Computed values

DFT-PBEsol run on Pt5S4 (P21/c) finished: E_form = -0.38 eV atom⁻¹
SevenNet-l3i5 (machine-learned potential) run on ordered Rb2Zn0.5Hg0.5Cl4 (No. 6) finished: E_form = -1.57 eV atom⁻¹
SevenNet-l3i5 (machine-learned potential) run on AuSn2Bi2 (No. 21) (remark: without LO-TO splitting) finished: highest phonon wavenumber at q = 0 (without LO–TO splitting) = 97 cm⁻¹
DFT-PBEsol run on rutile niobium dioxide (No. 136) finished: K0 = 254 GPa [measured: NbO2 (tetragonal, I41/a): bulk modulus 235.42 GPa (296 K, adiabatic, Hill average from single-crystal constants, ultrasonic pulse)]
DFT-PBE run on Ir2Co3Ni (No. 12), +2.4% strain along [001], no Poisson relaxation finished: mean density of states in a window of roughly ±0.2 eV centred on EF = 1.283 states/eV per atom, spin polarisation near the Fermi level = -24.37 %, maximum local spin moment = 1.711 μ_B
DFT-PBE run on BeZnSeTe (P3m1), +1.5% biaxial strain in the (0001) plane, other dimensions held finished: lowest q = 0 optical phonon frequency ν_opt (minus sign if imaginary) = 59.60 cm⁻¹
DFT-PBE run on LaLuTa2O8 (No. 3) finished: mean distance between the lanthanum site and the 8 closest atoms = 2.510 angstrom
DFT-r2SCAN run on NaVPO5 (No. 15), FM ordering finished: net magnetic moment μ = 0.12 μB/atom